At the GFN1-xTB (tight binding) level, SnSi in No. 51 shows a cell volume per atom of 27.2 A^3/atom.